First-principles data

| crystal | system | method | remark | permeation barrier (highest point on the lowest-barrier path through the glass, relative to the free gas) [eV] | diffusion barrier (highest point on the lowest-barrier path through the glass, relative to the lowest-energy site) [eV] |
|---|---|---|---|---|---|
| porous low-k organosilicate glass (SiCOH) with two methyl groups per three Si atoms (simulated as Si27C18O45H54) | one triplet O2 molecule, in the limiting constriction of one cell, whose centre lies 2.96 Å from the nearest atom of the undistorted network, shortest contact 2.92 Å for O···H | r2SCAN on r2SCAN+rVV10 geometries | not checked against measurements; the glass is a bond-switching model; the search can miss sites where the gas takes an electron or reacts; a lower path may be missing; the top is approximate, as no saddle converged | -0.04 | 0.03 |